Calculated properties

When a Zn atom (in CH3Zn; bonded to C, and to Si of the surface) of reacted ZnMe2 (split into CH3Zn (on Si) and CH3 (on Si)) on dimerized Si(100) (2×1) with a monolayer of H, one on each dimer atom (at a coverage of 0.85/nm²) is calculated with r²SCAN+rVV10 (remark: other products may be lower), the Zn-C bond distance is 1.93 Å, the Zn–Si(surf) bond length is 2.33 Å and the height above the topmost non-hydrogen atom of the adsorbate-free surface is 2.3 Å.

When a Zn atom (bonded to 2 C, and to 2 Al and 2 Ru of the surface) of intact adsorbed ZnEt2 on bare RuAl(110) (coverage 1.00 per nm²) is calculated with r²SCAN+rVV10 (remark: at best metastable, as a reacted form is lower), the Zn-C bond distance is 2.01 Å, the shortest Zn–Al_surf bond distance is 2.57 Å, the d_max(Zn–Al_surf) is 2.59 Å, the shortest Zn–Ru_surf bond distance is 2.64 Å, the d_max(Zn–Ru_surf) is 2.65 Å and the height above the topmost non-hydrogen atom of the adsorbate-free surface is 1.9 Å.

When a Zn atom (in C2H5Zn; bonded to C, and to 2 N of the surface) of the adsorbed product of the step N-H* + ZnEt2 → N-ZnEt* + C2H6 on (0001)-oriented β-Si3N4 with surface concentrations of 6.0 × 10¹⁴ NH2/cm² and 6.0 × 10¹⁴ NH/cm² (at a coverage of 0.67/nm²) is calculated with r²SCAN+rVV10 (remark: the product may have lower forms), the Zn-C bond distance is 1.96 Å, the shortest Zn–N_surf bond distance is 1.93 Å, the d_max(Zn–N_surf) is 2.20 Å and the height above the topmost non-hydrogen atom of the adsorbate-free surface is 0.1 Å.